compound; system; functional; remark; minimum log10 ratio of the uptake rate on Cu(111) to that on SiO₂ at 550 °C; upper estimate of log10 of the uptake rate on Cu(111) relative to SiO₂ at 550 °C
clean Cu(111) surface versus an a-SiO₂ surface with 4.1 OH groups per nm²; initial uptake of TiI4 with no inhibitor, precursor gas at 10 Pa; transition-state theory on rev-vdW-DF2//r²SCAN+rVV10 (no better than guessing on published processes); "this method missed its lab check on sticking probabilities; first steps on ideal surfaces, not a film's selectivity; one patch of a glass that a learned potential made; the limits are for a further step that takes 1 s or no time; the slab has a lower form; this approach missed its lab check on selectivity; uptake on Cu(111) may be too high; uptake on SiO2 may be too low"; 1.0; 4.1